{"compound": "MoSi2", "space_group": "I4/mmm", "system": "free-standing 0.45 nm thick (110) film, 2 atomic layers, 300 K, current along [1-10]", "method": "PBEsol on rescaled r2SCAN geometries", "remark": "not checked against measurements", "ballistic conductance per width [G₀/nm]": 4.23, "ballistic conductance per cross-sectional area [×10¹⁵ S/m²]": 0.725, "ratio to the bulk's ballistic conductance per area": 5.96, "ratio to the bulk's conductivity (at the same constant relaxation time)": 4.48}
{"compound": "the reaction C2H6* → C2H5* + H* on Si-terminated C49-TiSi2(021) (axes a < c < b)", "method": "r2SCAN+rVV10//rev-vdW-DF2", "remark": "the same calculation in rev-vdW-DF2 missed its lab check", "activation barrier from the adsorbed reactant [eV]": 1.45, "energy of the transition state relative to the gas-phase reactant [eV]": 1.25}
{"compound": "non-crystalline SiO₂ with 4.1 surface OH groups per square nanometer", "system": "reaction O-[C4H12NSi]* + Ru(EtCp)(NC4H4) → O-Ru(NC4H4)* + [C4H12NSi]EtCp (Ru(EtCp)(NC4H4) = (ethylcyclopentadienyl)(pyrrolyl)ruthenium) at a full inhibitor layer of bis(dimethylamino)dimethylsilane (bound by SiMe2(NMe2)2 + H* → SiC4H12N* + C2H7N; 2.1 per nm²), less one molecule per cell,, 1.45 nm² of surface per supercell", "method": "ωB97M-V//r2SCAN+rVV10", "remark": "not checked against measurements; from a constrained structure, not a true saddle; one patch of a glass that a learned potential made; the reference layer relaxed to a lower form; the slab has a lower form", "transition-state energy (relative to the separated reactants) [eV]": 3.97, "activation barrier (from the adsorbed state) [eV]": 5.06}
{"compound": "HfO2 on Si(001)", "system": "O atom (bonded to 2 Si at 1.66 to 1.67 Å with an angle of 141°; 0.1 Å into the amorphous HfO2 from the interface) in a stack", "method": "DFT-HSE06", "remark": "one small model of the interface", "intrinsic-atomic-orbital (IAO) charge of O (ground state) [e]": -0.89}
{"compound": "InGaZnO₄ (amorphous, quench rate = 270 K/ps)", "system": "Ga atom (bonded to 5 O at 1.83 to 2.09 Å), pristine structure from quench run 3", "method": "LAK on r2SCAN geometries", "remark": "such values missed their lab check; a learned potential made the glass", "quadrupole coupling C_Q of ⁷¹Ga [MHz]": -17.9}
{"compound": "single interstitial Al atom in a-Zr₂Al₂O₇", "system": "charge state +3, averaged over cells", "method": "DFT-r2SCAN", "remark": "a learned potential made the glass", "Bader charge of Al (at the start of migration) [e]": 2.58, "net spin moment (at the start of migration) [μB]": 0, "distance from Al to its nearest atom (at the start of migration) [Å]": 1.77, "strain energy of the glass (at the start of migration) [eV]": 6.13}
{"compound": "Al₃Ti", "space_group": "I4/mmm, tetragonal", "system": "substitutional Mg impurity at the Al site (Mg_Al), energetically preferred site among the inequivalent ones", "method": "PBEsol on r2SCAN geometries", "remark": "not checked against measurements", "solution energy (against bulk Mg and bulk Al) [eV]": 1.02}
{"compound": "clean Ru(0001)", "system": "reaction [C2H3O2]* + Ru(dmpd)2 → dmpd* + [C2H3O2]Ru(dmpd)* (Ru(dmpd)2 = bis(2,4-dimethylpentadienyl)ruthenium) at a full inhibitor layer of acetic acid (bound by AcOH → C2H3O2* + ½ H2; 7.6 per nm²), A = 1.57 nm², P = 10 Pa", "method": "transition-state theory on optB88-vdW//r2SCAN+rVV10", "remark": "not checked against measurements; a surface atom is drawn up, over an unknown barrier; from a constrained structure, not a true saddle; its electronic state is in doubt; the final products' energy is unknown; with estimated vibrations", "log10 of the net rate per site in s⁻¹, ignoring competing reactions (150 °C)": -88.7, "log10 of the net rate per site in s⁻¹, ignoring competing reactions (250 °C)": -72.3, "log10 of the net rate per site in s⁻¹, ignoring competing reactions (350 °C)": -61.1}
{"compound": "non-crystalline Al₂O₃ with 7.2 surface OH groups per square nanometer", "system": "reaction [C6H6N]* + GaMe3 → Me* + [C6H6N]GaMe2 (GaMe3 = trimethylgallium) at a full inhibitor layer of aniline (bound by aniline + OH* → C6H6N* + H2O; 4.5 per nm²), A = 1.11 nm², P = 10 Pa", "method": "transition-state theory on r2SCAN+rVV10", "remark": "not checked against measurements; from a constrained structure, not a true saddle; one patch of a glass that a learned potential made; the slab has a lower form; with estimated vibrations", "log10 of the net rate per site in s⁻¹, ignoring competing reactions (150 °C)": -28.5, "log10 of the net rate per site in s⁻¹, ignoring competing reactions (250 °C)": -23.7, "log10 of the net rate per site in s⁻¹, ignoring competing reactions (350 °C)": -20.5}
{"compound": "CHC(ads) → C2(ads) + H(ads) on IrAl(110) with mixed Al/Ir termination", "method": "r2SCAN+rVV10//rev-vdW-DF2", "remark": "the same calculation in rev-vdW-DF2 missed its lab check", "activation barrier from the adsorbed reactant [eV]": 1.07}
{"compound": "aqueous Si-O scission with F⁻ as the etching species (Si(OSiH₃)₂(OCH₃)-OSiH₃ cluster for SiO₂)", "system": "associative pathway, 3 additional explicit waters, etchant concentration 1 mol/L", "method": "r2SCAN-D4/SMD//B3LYP-D4", "remark": "this method missed its lab check; the change with temperature is unreliable", "log10 of the Eyring rate per bond in s⁻¹ (80 °C, 1 mol/L of etchant)": 0.1}
{"compound": "intermediate in the aqueous cleavage of the Sn-O bond of Sn(OH)3-OSn(OH)3 (a cluster model of SnO2) by HF with H3O⁺", "system": "3 further explicit waters, etchant at 1 mol/L, its parts already together, a path on which the metal first binds the new group; at this point: with the bond whole and a new group other than water on the metal", "method": "ωB97M-V/SMD//B3LYP-D4", "Sn-O Wiberg bond order (bond to the leaving group)": 0.44, "intrinsic atomic orbital charge on the central Sn [e]": 2.03, "intrinsic atomic orbital charge on the leaving O [e]": -0.84, "Sn-F Wiberg bond order (new bond)": 0.49}
{"compound": "W", "space_group": "Im3̄m, cubic", "system": "under uniaxial compression along [111], all other stress components relaxed", "method": "RPBE", "true compressive stress (at 12% compressive strain) [GPa]": 81.0, "true compressive stress (at 14% compressive strain) [GPa]": 104.4, "true compressive stress (at 16% compressive strain) [GPa]": 130.9}
{"compound": "one V atom on defect-free freestanding single-layer 1H-MoS₂", "system": "relaxed adsorption geometry", "method": "r2SCAN+rVV10", "remark": "this method missed its lab check", "distance from the sheet's mid-plane [Å]": 2.83}
{"compound": "alpha-AlF₃", "system": "Ti in an interstitial position (Tiᵢ)", "method": "DFT-r2SCAN", "remark": "the spin is unsure; a lower state may be missing", "unpaired electrons (charge +3)": 1, "unpaired electrons (charge +2)": 2, "unpaired electrons (charge +1)": 3, "unpaired electrons (charge 0)": 2, "unpaired electrons (charge -1)": 3, "unpaired electrons (charge -2)": 2}
{"compound": "dissociation of adsorbed AlHF₂ into adsorbed AlHF and F on Mo(110)", "method": "RPBE//rev-vdW-DF2", "remark": "this method puts whole depositions too far uphill; a bond is so stretched that an adsorbate may be little more than its pieces", "reaction energy (each species adsorbed separately) [eV]": 0.53}
{"compound": "amorphous SiCN:H with a hydrogen content of 21 at.% (simulation cell Si₄₆N₃₂C₂₆H₂₈)", "system": "reaction Si-C + NH3 → Si-NH2 + H-C of one molecule with one Si-C bond, representative scissile bond of 1.9 Å, attacked Si center bearing 2 N and 2 C, departing C bearing 2 H and 2 Si, angled 107°, 110° and 112° from that bond", "method": "r2SCAN on r2SCAN+rVV10 geometries", "remark": "barely checked against measurements; the glass is a bond-switching model; other bonds change too; this glass's gap and easiest reactions may be those of defects; probably about 0.2 eV too low, to judge by coupled cluster on molecules; the highest of 2 saddles; includes the molecule's move from another atom, where it may react more easily; a higher saddle may lie on the way", "activation barrier (from the molecule's lowest state beside the bond) [eV]": 0.76}
{"compound": "LuAl₃", "space_group": "Pm3̄m, cubic", "system": "stoichiometric compound", "method": "RPBE + transition-state theory with r2SCAN vibrations", "remark": "the same calculation in r2SCAN missed its lab check on diffusion in compounds; a lower path may exist", "Arrhenius activation energy at 300 °C of the net-transport (not tracer) diffusivity of Al [eV]": 1.74, "log10 of the net-transport (not tracer) diffusivity of Al in cm²/s at 100 °C": -23.8, "log10 of the net-transport (not tracer) diffusivity of Al in cm²/s at 300 °C": -15.6, "log10 of the net-transport (not tracer) diffusivity of Al in cm²/s at 400 °C": -13.3}
{"compound": "elementary step *Ti(NH)F₄ → *Ti(HF)NF₃ on the N/Ti-terminated (100) surface of TiN", "method": "optB88-vdW//rev-vdW-DF2", "remark": "this method puts whole depositions too far uphill", "reaction energy (each species adsorbed separately) [eV]": 1.65}
{"compound": "gaseous SnH(NH2)", "system": "name: amidohydridotin", "method": "ωB97X-D3(BJ)", "zero-point energy [eV]": 0.842, "lowest harmonic wavenumber [cm-1]": 409, "highest harmonic wavenumber [cm-1]": 3708}
{"compound": "step in which adsorbed CH₃C(CH₃)NC(CH₃)NC(CH₂)CH₂ and adsorbed O react to give adsorbed CH₃C(CH₂)NC(CH₃)NC(CH₂)CH₂ and adsorbed OH on Cu(111)", "method": "harmonic transition-state theory on rev-vdW-DF2", "remark": "this method missed its lab check on barriers", "log10 of the forward rate constant in s⁻¹ (200 °C, per site at unit coverages)": 10.7, "log10 of the forward rate constant in s⁻¹ (300 °C, per site at unit coverages)": 10.9, "log10 of the forward rate constant in s⁻¹ (400 °C, per site at unit coverages)": 11.0, "log10 of the backward rate constant in s⁻¹ (300 °C, per site at unit coverages)": 7.1}
{"compound": "Al₂Pt", "space_group": "Fm3̄m, cubic", "system": "cubic fluorite phase, [111] tensile loading, zero lateral and shear stresses", "method": "DFT-r2SCAN", "transverse strain (along [1-10], at 15% tensile strain) [%]": -5.2}
{"compound": "an isolated pair of neutral Pd and Pb atoms", "system": "lowest electronic state found", "method": "scalar-relativistic r2SCAN", "energy of the next electron configuration found above the lowest (1.4 Å apart) [eV]": 0.16, "energy of the next electron configuration found above the lowest (1.5 Å apart) [eV]": 0.37, "energy of the next electron configuration found above the lowest (1.6 Å apart) [eV]": 0.04, "energy of the next electron configuration found above the lowest (1.8 Å apart) [eV]": 0.45, "energy of the next electron configuration found above the lowest (2 Å apart) [eV]": 0.60, "energy of the next electron configuration found above the lowest (2.2 Å apart) [eV]": 0.56}
{"compound": "4H-SiC", "system": "substitutional Na impurity at the C site (Na_C), 4H phase, 1×10²⁰ cm⁻³ of off-center Na_C(h) in the +3 charge state, akin to a vacancy-interstitial complex, without electron-phonon scattering, orientationally averaged", "method": "HSE06 (partly with r2SCAN force constants) + T-matrix and Boltzmann transport", "remark": "the same calculation in r2SCAN missed its lab check on dopants that give free carriers; from a small supercell, whose images affect the defect strongly", "lattice thermal conductivity at 300 K (with only the defect's mass change) [W/(m K)]": 435}